Calculated properties

With r2SCAN+rVV10, we obtain for the reaction [C6H6N]* + Hf(OiPr)4 → OiPr* + [C6H6N]Hf(OiPr)3 (Hf(OiPr)4 = tetraisopropoxohafnium) at a full inhibitor layer of aniline (bound by aniline + OH* → C6H6N* + H2O; 4.2 per nm²) on amorphous HfO2 with 6.7 OH per nm² (1.19 nm² cell) (remark: not checked against measurements; from a constrained structure, not a true saddle; one patch of a glass that a learned potential made) a saddle-point energy relative to the isolated reactants of 0.57 eV.